Simulation summary

dissociative ionization of gaseous CoO by electron impact to form Co⁺ + O + 2 e⁻
functional: B2GP-PLYP-D3(BJ)//ωB97X-D3(BJ)
remark: not checked against measurements; spin-contaminated
thermodynamic threshold energy at 0 K: 10.78 eV

fragmentation of a free WCl molecule into the W⁻ anion and atomic chlorine upon electron capture
functional: r2SCAN-D4//ωB97X-D3(BJ)
remark: not checked against measurements
thermodynamic threshold energy at 0 K: 3.55 eV

gas-phase negative-ion formation process BO + e⁻ → O⁻ + B
functional: r2SCAN-D4//ωB97X-D3(BJ)
remark: not checked against measurements
thermodynamic threshold energy at 0 K: 7.09 eV

gas-phase reaction e + MnOBr → MnBr + O⁺ + 2e
functional: r2SCAN-D4//ωB97X-D3(BJ)
remark: not checked against measurements
thermodynamic threshold energy at 0 K: 17.94 eV

the gas-phase dissociative electron attachment e⁻ + PHCl2 → PCl2⁻ + H
functional: CCSD(T)//ωB97X-D3(BJ)
remark: not checked against measurements
thermodynamic threshold energy at 0 K: 1.43 eV

the gas-phase dissociative ionization e⁻ + AlCl2(OiPr) → AlCl2⁺ + OiPr + 2 e⁻
functional: CCSD(T)//ωB97X-D3(BJ)
remark: not checked against measurements
thermodynamic threshold energy at 0 K: 12.84 eV

gas-phase dissociative ionization e⁻ + SiF3(NHMe) → SiF2(NHMe)⁺ + F + 2 e⁻
functional: ωB97M-V//ωB97X-D3(BJ)
remark: not checked against measurements
thermodynamic threshold energy at 0 K: 14.21 eV

gas-phase dissociative ionization e⁻ + MoOCl(OtBu) → MoCl(OtBu) + O⁺ + 2 e⁻
functional: ωB97M-V//ωB97X-D3(BJ)
remark: not checked against measurements
thermodynamic threshold energy at 0 K: 20.41 eV